Simulation summary

Formula; Symmetry; System; Method; Remark; Result
ZrSi2N4; Pm, no. 6; using the GeSi2N4 cell parameters; PBE0@PBE; -; theoretical minimum direct band gap 3.498 eV
RhNi5Cu2Al8; Cmmm, no. 65; -; PET-OMat-S (machine-learned potential); without LO-TO splitting; highest optical phonon frequency at Γ 358 cm^-1
chalcopyrite CdSnAs2; I-42d; -; r²SCAN; -; bulk modulus 55 GPa
ordered Sc0.25In0.75N; Pm-3m, no. 221; uniaxially strained by +2.4% along [111]; PBE0; doubtful: the step to a band edge, which was taken from another method's bands, may not hold here; theoretical bandgap energy 1.53 eV